Calculated properties

Ru(C$_4$H$_6$)(CO)$_2$⁻ + CO⁺ ion-pair channel of gas-phase Ru(C$_4$H$_6$)(CO)$_3$ under electron impact, ligand: butadiene
functional: PBE0-D3(BJ)//ωB97X-D3(BJ)
remark: not checked against measurements
thermochemical threshold at 0 K: 14.49 eV

gas-phase dissociative ionization e⁻ + Ge(vinyl) → Ge + C2H3⁺ + 2 e⁻
functional: ωB97M-V//ωB97X-D3(BJ)
remark: not checked against measurements; an atom's spin-orbit lowering may be too small
thermochemical threshold at 0 K: 11.47 eV

the gas-phase dissociative ionization e⁻ + PtCp(OH) → Pt(OH) + Cp⁺ + 2 e⁻
functional: ωB97M-V//ωB97X-D3(BJ)
remark: not checked against measurements
thermochemical threshold at 0 K: 11.60 eV

gas-phase OH⁺ formation via e⁻ + SiH$_3$(OH) → SiH$_3$ + OH⁺ + 2e⁻
functional: B2GP-PLYP-D3(BJ)//ωB97X-D3(BJ)
remark: not checked against measurements
thermochemical threshold at 0 K: 18.13 eV

gas-phase dissociative ionization e⁻ + RuCp(SiH3)(CO)2 → RuCp(CO)2⁺ + SiH3 + 2 e⁻
functional: ωB97M-V//ωB97X-D3(BJ)
remark: not checked against measurements
thermochemical threshold at 0 K: 9.93 eV

gas-phase dissociative electron attachment e⁻ + NiPr2 → NiPr + iPr⁻, parent molecule: diisopropylaminyl radical
functional: r2SCAN-D4//ωB97X-D3(BJ)
remark: not checked against measurements
thermochemical threshold at 0 K: 3.26 eV

gas-phase dissociative electron attachment e⁻ + Si(CH2Ph)Cl3 → Si(CH2Ph)Cl2 + Cl⁻
functional: PBE0-D3(BJ)//ωB97X-D3(BJ)
remark: not checked against measurements
thermochemical threshold at 0 K: 1.14 eV

the gas-phase ion-pair formation e⁻ + BCl2(NEt2) → BCl2⁻ + NEt2⁺ (rearranged) + e⁻
functional: B2GP-PLYP-D3(BJ)//ωB97X-D3(BJ)
remark: not checked against measurements
thermochemical threshold at 0 K: 9.19 eV

SnCl⁻ formation through loss of neutral NH$_2$ in DEA to gaseous SnCl(NH$_2$)
functional: r2SCAN-D4//ωB97X-D3(BJ)
remark: not checked against measurements
thermochemical threshold at 0 K: 1.70 eV

gas-phase dissociative ionization e⁻ + TeCl(OMe) → TeCl + OCH3⁺ (rearranged) + 2 e⁻
functional: ωB97M-V//ωB97X-D3(BJ)
remark: not checked against measurements
thermochemical threshold at 0 K: 9.31 eV

gas-phase ion-pair formation e⁻ + ZrMeF2 → ZrMeF⁺ + F⁻ + e⁻
functional: PBE0-D3(BJ)//ωB97X-D3(BJ)
remark: not checked against measurements
thermochemical threshold at 0 K: 10.23 eV

gas-phase ion-pair formation e⁻ + GaCl(OiPr) → Ga(OiPr)⁺ + Cl⁻ + e⁻
functional: PBE0-D3(BJ)//ωB97X-D3(BJ)
remark: not checked against measurements
thermochemical threshold at 0 K: 7.38 eV